First-principles data

With r2SCAN meta-GGA, we obtain for Zr on Si's site in Si2CN4 (Aea2) a nearest-neighbor Zr-N distance (charge state 0) of 2.03 Å, an off-centre displacement of the Zr atom at charge 0 of 0.35 Å, a nearest-neighbor Zr-N distance (charge state -2) of 2.10 Å, an off-centre displacement of the Zr atom at charge -2 of 0.70 Å, a nearest-neighbor Zr-N distance (charge state -3) of 2.06 Å and an off-centre displacement of the Zr atom at charge -3 of 0.75 Å.